First-principles data

compound	system	method	remark	result
ZrO₂ (polar orthorhombic, No. 29) doped with Ge and Ti on 6.25% and 6.25% of the cation sites respectively	mechanically free, single Zr₂₈Ge₂Ti₂O₆₄ SQS, monodomain, long axis as 1, polarization as 3, sign of P taken from the fluorite reference	HSE06 hybrid DFT	not checked against measurements; the polar phase is strongly distorted	piezoelectric strain coefficient d33,f of a laterally clamped film, along c -6.29 pm/V
polar orthorhombic (Pca21) HfO2 with Mg on 6.25% of the cation sites and compensating vacancies on 3.12% of the O sites	(001) film at -2% biaxial strain, one quasi-random Hf30Mg2O62 cell, single domain, axis 1 the long one and 3 along the polarization as counted from fluorite	r²SCAN+rVV10	not checked against measurements	clamped-film piezoelectric coefficient d33,f along the film normal -0.14 pm/V